Simulation summary

Within r2SCAN+rVV10, an S atom (in C4H9S; bonded to C, and to 2 Si of the surface) of reacted BuSH (split into C4H9S (on Si) and H (on Si)) on bare NiSi(010), in the setting Pnma, whose b is the shortest axis (coverage 0.89 per nm²) (remark: the thin slab distorts; the surface is metastable, as it has a lower form; other products may be lower) is found to have a d_S-C of 1.84 Å, a shortest S–Si bond length to the surface of 2.30 Å, a largest S(adsorbate)–Si(surface) bond distance of 2.34 Å and a height above the topmost non-hydrogen atom of the adsorbate-free surface of 1.7 Å.